Task: estimate the r2SCAN+rVV10 result for LiYS2 (space group R-3m).
Answer: density 3.30 g/cm3, energy above the convex hull of competing phases -51 meV/atom and cohesive energy 5.17 eV/atom

Q: What does r2SCAN give for Mo3 N6 Ti2 (space group P63/mcm)?
A: The density is 6.95 g/cm3, the energy above the convex hull of competing phases is 11 meV/atom, the cohesive energy is 6.08 eV/atom and the density of states at the Fermi level is 0.53 per eV per atom.

Task: estimate the r2SCAN+U result for Ni4 O6 Pt1 (space group Fddd).
Answer: density 7.80 g/cm3 and energy above the convex hull of competing phases 63 meV/atom

Experimentally, CaO2 (I4/mmm) has a density of 3.23 g/cm³.
Task: estimate the r2SCAN result for CaO2 (space group I4/mcm).
Answer: density 3.50 g/cm3, energy above the convex hull of competing phases 115 meV/atom and cohesive energy 4.63 eV/atom

Task: estimate the r2SCAN result for Cd1 Ga4 Ni3 Pb1 Rh2 (space group P4/nmm).
Answer: density 10.08 g/cm3, energy above the convex hull of competing phases 63 meV/atom, cohesive energy 4.02 eV/atom and density of states at the Fermi level 0.32 per eV per atom

Q: What does r2SCAN+rVV10 give for F4 Hg1 Na2 (space group Fd-3m)?
A: The density is 5.21 g/cm3, the energy above the convex hull of competing phases is 59 meV/atom and the cohesive energy is 3.29 eV/atom.

Q: What does r2SCAN give for Al1 Ca1 La1 O6 Ti1 (space group R3)?
A: The density is 5.24 g/cm3, the energy above the convex hull of competing phases is 8 meV/atom and the cohesive energy is 6.66 eV/atom.

Task: estimate the r2SCAN+rVV10 result for Mg5In4Ga4Se17 (space group I-4).
Answer: density 4.60 g/cm3 and cohesive energy 3.53 eV/atom